[TASK] H_i near Al2O3/In-terminated InP(001), 9.1 Å into the InP from interface 1, the upper cation-terminated (001) face of InP against Al2O3, bonded to 1 P at charge +1, bonded to 1 In at charge -1 (remark: one site in one model; shallow levels aren't counted; its depth differs with its charge): stable charge state at the VBM of InP = 1 e, q (E_F at InP CBM) = -1 e
[HSE] alpha-aluminium oxide, pair made of a Zn-on-Al substitution and a Zn-on-Al substitution, charge 0, spin 1, about Ci symmetry, nucleus: Zn with 6 O at 1.91 to 2.16 Å, part of the defect, 1.98 Å from the atom with the most spin, mean of 2 alike (remark: HSE06, which gave the structure, may spread the hole too far): ∫(ρ↑ − ρ↓) dV over the atom's Voronoi cell = 0.065 electrons, spin-up minus spin-down s occupation in the atom's PAW sphere = -0.013 electrons, spin-up minus spin-down p occupation in the atom's PAW sphere = -0.013 electrons, d contribution to the site's PAW-sphere spin magnetisation = 0.091 electrons
[DD-r²SCAN] zinc monoxide, pair made of an Al-on-Zn substitution and a N-on-O substitution, lowest formation energy configuration for each q (remark: not checked against measurements): defect relaxation volume for q = 0 = -3.2 Å3, strain derivative of the formation energy in charge state 0 under tensile biaxial strain in the (001) plane = 33 meV/%, strain derivative of the defect formation energy for uniaxial stress along [100] (tensile strain positive), charge state 0, minimum over defect orientations = 8 meV/%, rate of change of the formation energy with uniaxial-stress tensile strain along [100], q = 0, highest value over orientations = 11 meV/%
[rev-vdW-DF2] H2O adsorbed on Mo(110) precovered with 1.7 PhEt per nm², 1.75 nm² cell, PhEt: ethylbenzene (remark: the search may have missed a lower arrangement of the layer): smallest bond length between O of the adsorbate and Mo of the surface = 2.37 Å, intramolecular O–H bond length of the adsorbed species = 0.99 Å
[r²SCAN ΔSCF on r²SCAN+rVV10 geometries] distorted cubic TaN(100) without adsorbates, F atom (bonded to Si) of intact adsorbed SiF4, coverage 0.65 × 10¹⁴ cm⁻² (remark: not checked against measurements; the thin slab distorts; the surface is metastable, as it has a lower form; partly dissociated, with a bond stretched by over 18%; the slab is probably too thin, so it may be 0.4 eV off): BE(F 1s) + Φ(adsorbate-free surface) − BE(F 1s, F bonded to Si in SiF4 gas) = -5.19 eV, F 1s BE shift, initial-state part (adsorbate-free surface WF added, reference: F bonded to Si in gas-phase SiF4) = -2.54 eV, electronic relaxation part of the work-function-corrected fluorine 1s XPS shift vs. F attached to Si in SiF4 vapour (Φ of the adsorbate-free surface added) = -2.65 eV
[optB88-vdW//rev-vdW-DF2] the reaction SiH3N(CH3)2* → N(CH3)2* + SiH3* on Ru/Si-terminated CsCl-type RuSi(110) precovered with 6.2 CO per nm², 0.97 nm² cell (remark: the same calculation in rev-vdW-DF2 missed its lab check on clean surfaces' barriers; the surface itself rearranges; no saddle was found on the path): highest energy on the proposed pathway, relative to the vapour-phase reactant = -0.79 eV, peak energy shift ΔE_peak vs. the clean surface (proposed path, gas-referenced energies) = 0.13 eV
[G0W0@ωB97X-D3(BJ)//ωB97X-D3(BJ)] gaseous RhH(CO), name: carbonylhydridorhodium (remark: not checked against measurements): binding energy of the occupied level numbered 7 from the HOMO, degenerate sets counted once = 15.6 eV, binding energy of the occupied level numbered 8 from the HOMO, degenerate sets counted once = 18.6 eV, binding energy of the occupied level numbered 9 from the HOMO, degenerate sets counted once = 34.3 eV
[PBEsol ΔSCF on r²SCAN+rVV10 geometries] hydroxylated monoclinic ZrO2(-111) surface (4.5 bridging OH/nm²), C atom (in C11H19O2; bonded to 4 C; one of 2 alike) of reacted 2,2,6,6-tetramethyl-3,5-heptanedione (enol) (split into C11H19O2 (on Zr) and H (on O)), coverage 0.56 × 10¹⁴ cm⁻² (remark: not checked against measurements; other products may be lower): core-level C 1s binding-energy shift (relative to C bonded to 4 C in gaseous Hthd, a mean over 2 such atoms) = -0.73 eV
[HSE06 on r²SCAN geometries] AlSb (F-43m), Ga on Al's site at the Sb core of the 90° Shockley partial, Burgers vector 1/6⟨112⟩, line along ⟨110⟩, glide plane (111), core structure: glide set, with the double-period reconstruction, one defect per 17.5 Å of line (remark: the same calculation in r2SCAN missed its lab check in Si): defect–dislocation interaction energy at defect charge q = 0, with attraction counted as positive = 0.03 eV
[r²SCAN with half a core hole] amorphous InGaZnO4 of low density (5.24 g/cm³), O atom (neighbours Ga at 1.83 Å (which has 4 O), Zn at 1.92 Å (3 O), Zn at 2.04 Å (4 O)), defect-free, quenched sample 6, 1 eV broadening, energy scale calibrated to ZnO's measured peak (remark: such values missed their lab check; a learned potential made the glass): oxygen K-edge XAS onset (0.25 Mb cross-section threshold) = 532.08 eV, center of mass of the O K-edge XAS spectrum between 528 and 548 eV = 539.02 eV, 1st peak energy in O K-XANES (of 2 peaks) = 534.5 eV, O K-edge NEXAFS peak energy (2nd peak out of 2) = 542.0 eV
[one-shot HSE06 on r²SCAN+rVV10 orbitals and geometries] free-standing (011) slab of polar orthorhombic (Pca21) HfO2 with 8 cation layers, polar axis ∥ c, H2O adsorbed on both sides (2 per side per 37 Å² cell), the positive side losing 1 H⁺ per cell to the negative side (remark: not checked against measurements; the bare film is only metastable): H2O uptake energy per cell with respect to the clean slab (negative values favor uptake) = -6.751 eV
[RPBE] Ge at the Σ17 (410)[001] symmetric tilt grain boundary in fcc Cu, one solute atom per 0.79 nm² (remark: only its sign in r2SCAN was checked against measurements): Rice-Wang change in work of separation per solute atom, solute left in its as-cleaved position (negative if embrittling) = -0.36 eV
[RPBE on r²SCAN geometries] OsAl (Pm-3m), vacancy-mediated migration of Rh, on the Al sublattice, in a pair with one Al vacancy (remark: the same calculation in r2SCAN missed its lab check; a lower, disordered structure isn't counted; an upper bound): activation energy of diffusion at a fixed vacancy concentration = 3.35 eV
[GGA-PBEsol] Ru(0001), with a quarter layer of O in hcp hollows (2×2), band of the C-C stretch of CH bonded to two C and Pt (mixed with the bend of CH bonded to two C and Pt; antisymmetric deformation of CH3 bonded to Pt; the highest in wavenumber of 4 such; one mode per cell) at the reacting site after the step Pt(MeCp)Me3 → C9H15Pt* + H* (Pt(MeCp)Me3 dissociates at a C-H bond of the ring's methyl), 1.0 nm² cell (remark: the product may have lower forms): ⟨d⟩ of the stretching bonds = 1.412 Å
[HSE06 on r²SCAN geometries] gallium monophosphide (F-43m), Ni substituting for Ga at the P core of the Lomer edge dislocation, Burgers vector 1/2⟨110⟩, line along ⟨110⟩, glide plane (001), core structure: 5/7 ring, one defect per 15.4 Å of line (remark: the same calculation in r2SCAN missed its lab check in Si; may be much too strong, as the cell's other dislocations add to the shear; the crystal between the cell's cores is strongly sheared): defect–dislocation interaction energy at defect charge q = 0, with attraction counted as positive = 0.66 eV
[CCSD(T) with measured sublimation enthalpies and rev-vdW-DF2's formation energy of the solid] the reaction Ti(N(CH3)2)3Cp(g) + Si2H6(g) → TiSi2(s) + CpH(g) + 3 CH3NCH2(g) + 4 H2(g): ΔH_rxn(298 K) = 3.14 eV
[ωB97M-V//ωB97X-D3(BJ)] gas-phase abstraction Hf(N(CH3)2)3Cp + CH3 → Hf(CH3NCH2)(N(CH3)2)2Cp + CH4 (remark: this method missed its lab check on activation energies): doublet TS enthalpy relative to isolated reactants (T = 298 K) = 30.1 kJ/mol
[rev-vdW-DF2] elementary step cyclo[CH(O)CH2CH2CHCHCH2CH2CH]* + O* -> cyclo[CCH(O)CH2CH2CHCHCH2CH2]* + OH* on the Rh(100) surface (remark: not checked against measurements): Δ_rE for separately adsorbed species = -0.69 eV
[collision-limit rate theory on ωB97M-V//ωB97X-D3(BJ)] the gas-phase protolysis Sn(NH2)Cl + NH3 → Sn(NH2)2 + HCl (remark: this method missed its lab check on rates; no saddle was found, and the real rate may be far lower): log10 of the upper-bound bimolecular rate constant in cm³/(molecule·s) at 100 °C (high-pressure limit) = -23.7, log10 of the upper-bound bimolecular rate constant in cm³/(molecule·s) at 200 °C (high-pressure limit) = -20.7, log10 of the upper-bound bimolecular rate constant in cm³/(molecule·s) at 300 °C (high-pressure limit) = -18.6, log10 of the upper-bound bimolecular rate constant in cm³/(molecule·s) at 400 °C (high-pressure limit) = -17.2
[DD-r²SCAN] cubic Y2O3 (Ia-3), Bi on Y's site, on the Y site with 6 O neighbours at a mean 2.28 Å, net spin 0 μB at charge +2 and 1 μB at charge +1 (remark: one charge is never the lowest (negative U); the host also self-traps holes; such barriers missed their lab check, and real ones can be far lower): classical barrier to hole trapping by the defect in charge state +1, from configuration-coordinate curves = 0.37 eV, Marcus-theory energy barrier to hole capture, initial charge +1 = 0.27 eV
[harmonic transition-state theory on rev-vdW-DF2] SiH3N(CH3)2_ad → N(CH3)2_ad + SiH3_ad on Br-precovered TaSi2(10-12) (Si-term., 7.9 Br_ad/nm²), slab area 1.53 × 10⁻¹⁴ cm² per cell (remark: this method missed its lab check on clean surfaces' barriers; the layer has a lower arrangement that the search missed; the saddle has no imaginary mode on a rigid slab; the surface itself rearranges; the layer rearranges into a higher form than its reference, and a lower one may exist; may include a further rebuilding of the surface; a lower path, on which other bonds change too, may exist; may be too fast, as any rise to the separated fragments isn't counted): log10 of the unblocked reaction probability per gas-surface encounter at 300 °C (no blocking by the layer) = -34.5
[RPBE//r²SCAN+rVV10] unpassivated β-Si3N4 (0001) surface, etch step F2(g) → 2 F (each on 1 Si) (F2 breaking its F-F bond), simulation box with 1.50 nm² in-plane area (remark: not checked against measurements; the surface is metastable, as it has a lower form): energy of reaction (infinitely separated reactants to product) = -7.89 eV
[DD-PBE0 on HSE06 geometries] gallium mononitride, pair made of a Li-on-Ga substitution and an interstitial Li atom, charge +1, spin 1, about Cs symmetry, nucleus: N with 3 Ga at 1.94 to 1.98 Å and 1 Li at 1.96 Å, with the most spin, mean of 2 alike: a_iso(¹⁴N) = 11.2 MHz, ¹⁴N anisotropic hyperfine constant b (A∥ = a + 2b) = 17.1 MHz, quadrupolar coupling constant C_Q for nitrogen-14 = 3.97 MHz, ∫(ρ↑ − ρ↓) dV over the atom's Voronoi cell = 0.722 electrons
[optB88-vdW//rev-vdW-DF2] reaction Co(acac)2* → Co(CH3C(O)CHC(CH2)O)(acac)* + H* on Si-terminated CoSi2(111) precovered with 5.4 Cl per nm², 1.49 nm² cell, acac: acetylacetonate (remark: the same calculation in rev-vdW-DF2 missed its lab check on clean surfaces' barriers; it binds differently on the clean surface): transition-state destabilization relative to the clean surface, both energies referenced to the gas (positive = less stable) = -0.39 eV